With r²SCAN, we obtain for Y2CoCuSn2 (P21/m) a ΔH$_{f}$ of -0.6 eV per atom.